Simulation summary

1. InGaZnO4 (amorphous, low density, 5.53 g/cm³), H atom (of a hydroxyl; nearest O at 0.967 and 2.45 Å; its O has Zn at 2.05 Å (which has 5 O), In at 2.22 Å (6 O), In at 2.25 Å (6 O)) at interstitial H (charge +1; as a hydroxyl; nearest metals Zn at 2.6 Å, In at 2.7 Å, In at 2.8 Å, Ga at 3.2 Å and Ga at 3.2 Å): LAK on r2SCAN geometries (remark: such values missed their lab check, which had only other elements; a learned potential made the glass; includes a lasting rearrangement of the glass) ²H C_Q 0.299 MHz, ηQ 0.01